[PBEsol ΔSCF on r2SCAN+rVV10 geometries] (101) surface of α-cristobalite SiO2 with a single-silanol density of 4.9 nm⁻², N atom (in C6H17N3Sn; bonded to 2 C and Sn; accepting an H bond from O; one of 3 alike) of the adsorbed product of the step O-Sn(NMe2)3* + H → O-Sn(NMe2)2(NMeCH2)* + H2 (earlier: Sn(NMe2)4 binds at O-H and loses NMe2 as HNMe2), at a coverage of 0.61/nm² (remark: not checked against measurements; the product may have lower forms; less sure, as electrons probably drifted into a level that the hole pulls down): N 1s CLS w.r.t. N coordinated to 2 C and 1 Sn in a free Sn(NMe2)4 molecule = 0.92 eV